DFT results

| formula | symmetry | functional | result |
|---|---|---|---|
| Rh₄CrMo₃ | I4/mmm | r²SCAN | average Mo Bader charge 0.67 e; average Cr Bader charge 0.79 e; average Rh Bader charge -0.70 e |
| BiAgF₅ | C2/c | r²SCAN | average Ag Bader charge 1.25 e; average Bi Bader charge 2.33 e; average F Bader charge -0.72 e |
| UAgRbSe₃ | Cmcm | r2SCAN+rVV10 | average Rb Bader charge 0.81 e; average Ag Bader charge 0.16 e; average U Bader charge 1.97 e; average Se Bader charge -0.98 e |
| Zr₆Hf₅Sc | Cmmm | r²SCAN | average Sc Bader charge 1.19 e; average Hf Bader charge -0.45 e; average Zr Bader charge 0.18 e |